{"formula": "ZnGeN₂ (zinc germanium nitride)", "sg": "P2₁/c", "xc": "r2SCAN", "Zn 3d orbital occupancy per atom": 10, "occupied Zn 3d band center relative to the valence band maximum [eV]": -5.17, "Ge 4s orbital occupancy per atom": 0.9, "occupied Ge 4s band center relative to the valence band maximum [eV]": -9.78, "Ge 4p orbital occupancy per atom": 1.2, "occupied Ge 4p band center relative to the valence band maximum [eV]": -4.31}
{"formula": "FeAl₂Br₈ (iron aluminum bromide)", "sg": "C2/m", "xc": "r²SCAN+U+rVV10", "Fe 3d orbital occupancy per atom": 6.2, "occupied Fe 3d band center relative to the valence band maximum [eV]": -3.45, "Al 3p orbital occupancy per atom": 1.6, "Br 4p orbital occupancy per atom": 5.4, "occupied Br 4p band center relative to the valence band maximum [eV]": -1.65}